gas-phase reaction GaH2(C2H5) + H2 → GaH3 + C2H6 by r²SCAN-D4//ωB97X-D3(BJ) (remark: the same calculation in ωB97M-V missed its lab check on activation energies) → singlet TS enthalpy relative to isolated reactants (T = 298 K) 103.7 kJ/mol
orthorhombic titanium monosilicide (TiSi) in Pnma, orthorhombic, oxygen atoms inserted at random interstitial positions, concentration of 12.0 per 100 host sites by r²SCAN on PBEsol geometries (remark: a cell changed shape, which a film might not allow) → approximate Ti share of the projected DOS at the Fermi level 90 %, approximate Si share of the projected DOS at the Fermi level 7 %, approximate O share of the projected DOS at the Fermi level 3 %
a-In–Ga–Zn–O with cation ratio In:Ga:Zn = 1:1:4, O atom (bonded to 1 Ga and 3 Zn; 3.60 Å from the defect) at interstitial H (charge +1; as a hydroxyl; nearest metals Zn at 2.4 Å, Ga at 2.4 Å, Zn at 2.6 Å, In at 2.7 Å and Ga at 3.3 Å) by r²SCAN (remark: such values missed their lab check; a learned potential made the glass; includes a lasting rearrangement of the glass; the sign means little, as η is near 1) → C_Q(¹⁷O) 3.44 MHz, electric field gradient asymmetry parameter 0.90
transformation of SiH(CH3)3 plus H2O2 into Si(OH)(CH3)3 plus H2O under aqueous conditions, 1 M undissociated species in pure water, implicit solvent only by r²SCAN-D4/SMD//B3LYP-D4 (remark: checked against only a few measurements) → Gibbs free energy of reaction at 25 °C -431.8 kJ/mol
amorphous In-Ga-Zn oxide (In:Ga:Zn = 5:1:3), O atom (bonded to 2 In and 2 Zn at 1.97 to 2.23 Å), defect-free, quenched sample 6 by HSE06 on r²SCAN geometries (remark: such values missed their lab check; a learned potential made the glass; the sign means little, as η is near 1) → C_Q(¹⁷O) 2.03 MHz
C-type yttrium sesquioxide, substitutional N impurity at the O site, overall spin moment 2 μB when the defect charge is +3, 1 μB when it is +2 by DD-r²SCAN (remark: it has rearranged away from the named sites; one charge is never the lowest (negative U)) → configuration-coordinate difference ΔQ between the q = +3 and q = +2 equilibrium geometries 2.52 amu^½ Å, peak atomic displacement for the +3/+2 charge-state pair 0.18 angstrom
InMe3 adsorbed on Ge(111), with one Cl on each top Ge atom, molecularly adsorbed at 0.80 per nm² by HSE06-D3//r²SCAN+rVV10 (remark: not checked against measurements) → adsorption energy, negative when adsorption is favourable -0.48 eV
subsurface interstitial B under the Ni-terminated δ-Ni2Si(100) surface, axes b < a < c, 1.9 B atoms/nm², most stable site up to 2.15 Å deep by rev-vdW-DF2 (remark: this method missed its lab check on pure metals; the clean slab may be magnetic) → E_abs(B) vs. BH3(g) − 3/2 H2(g) (exothermic if < 0) -1.07 eV